1. GePS (space group Pnna, no. 52): r²SCAN+rVV10 elastic constant (C44) 10.9 GPa, elastic constant (C55) 14.5 GPa, elastic constant (C66) 58.2 GPa
2. Au2P7 (space group C2/m, no. 12): r2SCAN elastic constant (C44) 36.7 GPa, elastic constant (C55) 47.4 GPa, elastic constant (C66) 43.3 GPa, elastic constant (C15) 22.7 GPa, elastic constant (C25) -10.5 GPa, elastic constant (C35) 25.6 GPa